{"compound": "amorphous In-Ga-Zn oxide (In:Ga:Zn = 2:1:2)", "system": "In atom (bonded to 5 O; to 6 O without the defect; 2.44 Å from the defect) at an O vacancy (charge +2; the missing O was bonded to 2 In and 2 Zn; nearest metals In at 2.4 Å, Zn at 2.7 Å, In at 2.8 Å, Zn at 3.2 Å and In at 3.6 Å)", "method": "LAK on r2SCAN geometries", "remark": "such values missed their lab check, which had only other elements; a learned potential made the glass; includes a lasting rearrangement of the glass", "¹¹⁵In NQCC (C_Q) [MHz]": -220}
{"compound": "4H-SiC", "system": "Nb on the C site, 4H, C k site, +1 charge state, off-center Nb", "method": "r2SCAN + T-matrix", "remark": "not checked against measurements; the defect's scattering is probably a little low; a weak resonance can come from the cell's size", "phonon-scattering resonance frequency f_res [THz]": 3.9}
{"compound": "free pair of neutral silver and cadmium atoms", "system": "lowest electronic state identified", "method": "scalar-relativistic r2SCAN", "E(HOMO) at a distance of 1.4 Å [eV]": -3.59, "E(HOMO) at a distance of 1.5 Å [eV]": -3.72, "E(HOMO) at a distance of 1.6 Å [eV]": -3.80, "E(HOMO) at a distance of 1.8 Å [eV]": -3.93, "E(HOMO) at a distance of 2 Å [eV]": -4.04, "E(HOMO) at a distance of 2.2 Å [eV]": -4.13}
{"compound": "Ti substituting for Al at the 180° domain wall on (11-20) in wurtzite AlN", "system": "armchair inversion domain boundary, defect charge state +1, one defect per 107 Å² of wall area, wall kept planar as it moves", "method": "PBEsol on r2SCAN+rVV10 geometries", "remark": "not checked against measurements", "clean-wall barrier for an equal wall area [eV]": 1.873}
{"compound": "amorphous HfO2 with 6.7 OH per nm²", "system": "reaction O-H* + Ru(EtCp)2 → O-Ru(EtCp)* + EtCpH (Ru(EtCp)2 = bis(ethylcyclopentadienyl)ruthenium) at a full inhibitor layer of butylphosphonic acid (bound by BuPO3H2 + OH* → PC4H10O3* + H2O; 3.3 per nm²), less one molecule per cell,, 1.19 nm² cell", "method": "r2SCAN+rVV10", "remark": "an unconfirmed saddle; one patch of a glass that a learned potential made", "reacting H-C distance at the transition state [angstrom]": 1.09, "reacting Ru-O distance at the transition state [angstrom]": 2.75, "reacting O-H distance at the transition state [angstrom]": 2.48, "smallest of 5 reacting Ru–C interatomic distances at the saddle point [angstrom]": 2.17, "d(Ru–C)_TS, longest of 5 reacting pairs [angstrom]": 2.60}
{"compound": "WSi₂", "space_group": "I4/mmm, #139", "system": "free-standing [100] nanowire (d = 0.46 nm), 4-atom W₂Si₂ repeat unit", "method": "PBEsol on rescaled r2SCAN geometries", "remark": "the relaxation wasn't fully converged; functionals differ widely on its moments", "Fermi-level DOS per atom [states/(eV atom)]": 0.724}
{"compound": "amorphous In-Zn oxide (In:Zn = 2:1)", "system": "In atom (neighbours O at 2.07, 2.09, 2.18 and 2.26 Å; H at 2.33 Å; nearest metal Zn at 2.84 Å; 1.97 Å from the defect) at an O vacancy holding one H (charge 0; as H on metal; the missing O was bonded to 2 In and 1 Zn; nearest metals In at 2.0 Å, In at 2.0 Å, Zn at 3.0 Å, Zn at 3.3 Å and In at 3.7 Å)", "method": "LAK on r2SCAN geometries", "remark": "a learned potential made the glass; it may ionize in a larger cell; this form is never the stable one in HSE06", "N_s↑ − N_s↓ in the atom's PAW sphere [electrons]": 0.010, "p-electron spin moment of the atom within its PAW sphere [electrons]": 0.010, "local d spin magnetization in the PAW sphere [electrons]": 0.005}
{"compound": "single C adatom on one-layer MoS₂", "method": "r2SCAN+rVV10", "remark": "this method missed its lab check on barriers; the adatom is metastable, as it's lower once it enters or rearranges the surface; it may sink or react before it hops; a lower route may have been missed; assumes that the spin changes freely along the path", "adatom migration barrier for hopping in the most favorable direction [eV]": 0.927}